Calculated properties

Compound & Space group & System & Functional & Remark & Result \\
\hline
beta-Si$_{3}$N$_{4}$ & - & N monovacancy complexed with a B substitutional on Si (VN–BSi), most stable configuration of each charge state & DD-r2SCAN & not checked against measurements & minimum principal component of the elastic dipole tensor for q = 0 (positive = expansive) -19.6 eV; middle principal value of the elastic dipole tensor P$_{ij}$ at q = 0 (positive = expands the crystal) -19.0 eV; elastic dipole tensor, max. principal value (q = 0, > 0 for expansion) -3.1 eV \\
monoclinic ZrO$_{2}$ & - & Ca substitutional on Zr (CaZr), most stable configuration of each charge state & HSE06 & a doubtful state; not checked against measurements & minimum principal component of the elastic dipole tensor for q = 0 (positive = expansive) -0.9 eV; middle principal value of the elastic dipole tensor P$_{ij}$ at q = 0 (positive = expands the crystal) 8.9 eV; elastic dipole tensor, max. principal value (q = 0, > 0 for expansion) 15.8 eV \\
m-HfO$_{2}$ & - & Sc substitutional on Hf (ScHf), most stable configuration of each charge state & r2SCAN & not checked against measurements & lowest principal value of the defect elastic dipole, q = -1, Fermi energy at the valence-band maximum (expansion positive) -1.0 eV; median eigenvalue of P$_{ij}$ for q = -1 and E$_{F}$ = E$_{v}$ (positive = lattice expansion) -0.5 eV; largest principal value of the elastic dipole tensor in charge state -1 with the Fermi level at the VBM (positive for lattice expansion) 3.8 eV \\
GaP & - & H at an interstitial site complexed with a Mg substitutional on Ga (H$_{\mathrm{i}}$–Mg$_{\mathrm{Ga}}$), most stable configuration of each charge state & DD-r2SCAN & the pair may not be bound; not checked against measurements & lowest principal value of the defect elastic dipole, q = -2, Fermi energy at the valence-band maximum (expansion positive) 2.9 eV; median eigenvalue of P$_{ij}$ for q = -2 and E$_{F}$ = E$_{v}$ (positive = lattice expansion) 6.4 eV; largest principal value of the elastic dipole tensor in charge state -2 with the Fermi level at the VBM (positive for lattice expansion) 7.4 eV \\
theta-Al$_{2}$O$_{3}$ & C2/m, no. 12 & O monovacancy complexed with a Si substitutional on Al (VO–SiAl), most stable configuration of each charge state & HSE06 & not checked against measurements & lowest principal value of the defect elastic dipole, q = -1, Fermi energy at the valence-band maximum (expansion positive) -9.9 eV; median eigenvalue of P$_{ij}$ for q = -1 and E$_{F}$ = E$_{v}$ (positive = lattice expansion) 0.2 eV; largest principal value of the elastic dipole tensor in charge state -1 with the Fermi level at the VBM (positive for lattice expansion) 9.0 eV \\
sinoite (Si$_{2}$N$_{2}$O) & - & H at an interstitial site (H$_{\mathrm{i}}$), most stable configuration of each charge state & HSE06 & not checked against measurements & lowest principal value of the defect elastic dipole, q = +1, Fermi energy at the valence-band maximum (expansion positive) -4.4 eV; median eigenvalue of P$_{ij}$ for q = +1 and E$_{F}$ = E$_{v}$ (positive = lattice expansion) -2.9 eV; largest principal value of the elastic dipole tensor in charge state +1 with the Fermi level at the VBM (positive for lattice expansion) -1.8 eV \\
InGaZnO$_{4}$ & P2/m, no. 10 & O interstitial complexed with a W substitutional on In (O$_{\mathrm{i}}$–W$_{\mathrm{In}}$), chemically ordered cations, lowest-energy relaxed structure in each charge state & r2SCAN & not checked against measurements & lowest principal value of the defect elastic dipole, q = +3, Fermi energy at the valence-band maximum (expansion positive) 0.9 eV; median eigenvalue of P$_{ij}$ for q = +3 and E$_{F}$ = E$_{v}$ (positive = lattice expansion) 12.6 eV; largest principal value of the elastic dipole tensor in charge state +3 with the Fermi level at the VBM (positive for lattice expansion) 29.2 eV \\
GaN & - & W at an interstitial site (W$_{\mathrm{i}}$), most stable configuration of each charge state & r2SCAN & not checked against measurements & lowest principal value of the defect elastic dipole, q = +2, Fermi energy at the valence-band maximum (expansion positive) 22.0 eV; median eigenvalue of P$_{ij}$ for q = +2 and E$_{F}$ = E$_{v}$ (positive = lattice expansion) 26.8 eV; largest principal value of the elastic dipole tensor in charge state +2 with the Fermi level at the VBM (positive for lattice expansion) 38.0 eV \\
alpha-quartz SiO$_{2}$ & P3$_{2}$21, no. 154 & Pt substitutional on Si (PtSi), most stable configuration of each charge state & HSE06 & the spin is unsure; the supercell may bias an open shell's anisotropy; not checked against measurements & lowest principal value of the defect elastic dipole, q = +1, Fermi energy at the valence-band maximum (expansion positive) -7.4 eV; median eigenvalue of P$_{ij}$ for q = +1 and E$_{F}$ = E$_{v}$ (positive = lattice expansion) 0.9 eV; largest principal value of the elastic dipole tensor in charge state +1 with the Fermi level at the VBM (positive for lattice expansion) 6.2 eV \\
Rh & - & Al-vacancy complex (VRh–AlRh), in the most stable geometry along its diffusion pathway & PBEsol & a rival form or path lies close; this method missed its lab check & minimum principal component of the elastic dipole tensor (positive = expansive) -8.6 eV; P$_{2}$, elastic dipole tensor eigenvalue with P$_{1}$ ≤ P$_{2}$ ≤ P$_{3}$ (positive for expansion) -8.4 eV; P$_{1}$ (elastic dipole principal values ordered P$_{1}$ ≥ P$_{2}$ ≥ P$_{3}$, positive for dilatation of the crystal) -8.1 eV \\
c-In$_{2}$O$_{3}$ & - & Au substitutional on In (AuIn), most stable configuration of each charge state & HSE06 & not checked against measurements & minimum principal component of the elastic dipole tensor for q = 0 (positive = expansive) -3.1 eV; middle principal value of the elastic dipole tensor P$_{ij}$ at q = 0 (positive = expands the crystal) 4.1 eV; elastic dipole tensor, max. principal value (q = 0, > 0 for expansion) 7.3 eV \\
C & Fd$\bar{3}$m, no. 227 & H at an interstitial site (H$_{\mathrm{i}}$), in the most stable geometry along its diffusion pathway & PBEsol & the same calculation in r2SCAN missed its lab check & lowest principal value of the defect elastic dipole, q = +1, Fermi energy at the valence-band maximum (expansion positive) 5.5 eV; median eigenvalue of P$_{ij}$ for q = +1 and E$_{F}$ = E$_{v}$ (positive = lattice expansion) 5.8 eV; largest principal value of the elastic dipole tensor in charge state +1 with the Fermi level at the VBM (positive for lattice expansion) 18.2 eV \\